DFT results

Task: estimate the PBEsol result for a neutral Ge-site vacancy in platinum germanide (Pt7Ge) (Fm-3m) (supercell size: 32 atoms).
Answer: N(E) within ~0.4 eV of EF 1.013 states/eV per atom

Q: What does PBEsol give for a Mg substitutional on Au in potassium gold mercury sulfide (KAuHgS2) (P-1) (1-in-6 replacement)?
A: The ⟨dNN⟩ (dopant site, 2-fold coordination) is 2.428 Å and the ΔV_atom/V_atom is 3.011 %.

Q: What does PBEsol give for intermetallic Ba2Pt2Ga3Sn (P1)?
A: The cell volume per atom is 23.9 Å3/atom.

Q: What does r2SCAN give for a slab model of the (100) surface of lanthanum vanadium oxide (LaVO3) (thickness ≈ 8 Å) (remark: not the ground state)?
A: The highest spin magnetic moment among all atomic sites is 1.608 Bohr magnetons.